Computed values

r²SCAN run on Ca₂RhIr₃As₄ (space group P4̄m2) finished: mean atomic volume = 18 Å3/atom
r²SCAN+rVV10 run on C₁₀H₁₈F₆N₄Si (space group P2₁/c) finished: mean atoms-in-molecules (AIM) charge on N = -1.33 e, mean atoms-in-molecules (AIM) charge on H = 0.13 e, mean atoms-in-molecules (AIM) charge on Si = 3.41 e, mean atoms-in-molecules (AIM) charge on C = 0.48 e, mean atoms-in-molecules (AIM) charge on F = -0.88 e
HSE06 run on K₃Ce₃ZrS₈ (space group R3̄m) finished: calculated smallest direct gap = 2.61 eV
r²SCAN run on SrMnIrAs2 (space group I-4m2) finished: DOS(EF) = 0.44 per eV per atom